First-principles data

r²SCAN predicts that a thin film exposing the (10$\bar{1}$1) face of Nb$_6$Ni$_7$ (ca. 8 Å thick, outermost niobium exchanged for titanium) has a vacuum work function of 4.16 eV.
HSE06 gives the (010) surface of LaYFe2CGe2 in Cm (8.0 Å film) (remark: doubtful) a vacuum work function of 3.69 eV.
PBEsol predicts that the (100) surface of Fe3C-type Pt$_3$Si (slab thickness = 8.3 Å) has a vacuum work function of 4.99 eV.
OFR2 gives the (100) surface of Ag$_4$Zn$_5$ in I4/mmm (slab thickness = 16.5 Å) a vacuum work function of 4.14 eV.
r²SCAN gives the (10$\bar{1}$0) surface of ScV$_2$B$_6$ in P6/mmm (slab thickness = 13.6 Å) a vacuum work function of 5.48 eV.
r2SCAN+SOC predicts that the (100) surface of TiVW in P4/nmm (slab thickness = 6.2 Å) has a vacuum work function of 3.75 eV.
LDA gives the (010) surface of ordered In$_{0.8}$Ga$_{0.2}$Te$_{0.6}$Se$_{0.4}$ in R3m (slab thickness = 6.3 Å) a vacuum work function of 4.56 eV.
r²SCAN predicts that the (101) surface of Ir$_2$Ni in I4/mmm (slab thickness = 10.4 Å) has a vacuum work function of 4.91 eV.
LDA predicts that a thin film exposing the (100) face of BaPt$_4$Si$_4$ (thickness ≈ 13 Å, indices referred to the ordered cell) has a vacuum work function of 4.17 eV.
PBEsol gives the (110) surface of YScAgZn in F$\bar{4}$3m (slab thickness = 9.8 Å) a vacuum work function of 3.58 eV.
PBEsol predicts that a (11-20) film of Mg2YAs2 (about 11 Å thick (on the ordered crystal's own axes)) has a vacuum work function of 3.39 eV.
r²SCAN predicts that Pb substituting for Si (site 2 of 3) in a sheet of Ge2Si3C5 (1 in 12) (remark: doubtful) has a vacuum work function of 4.69 eV.
HSE06 gives the (100) surface of Zr$_2$Sn in P4/nmm (slab thickness = 10.2 Å) a vacuum work function of 3.77 eV.
r2SCAN+D3(BJ)+SOC gives the (0001) surface of Fr$_3$As in P6$_3$/mmc (slab thickness = 17.0 Å) (remark: doubtful) a vacuum work function of 1.62 eV.
HSE06 predicts that a (001) film of NbV2Ga2 (about 10 Å thick ({110} on the underlying tetragonal axes), with W for the outermost V) (remark: doubtful: the cells may be in different spin or electronic states, so their differences needn't come from the stated change) has a vacuum work function of 4.48 eV.
r2SCAN-L gives the (010) surface of NbRu$_3$Ni$_2$Al$_4$ in Amm2 (slab thickness = 6.3 Å) a vacuum work function of 4.74 eV.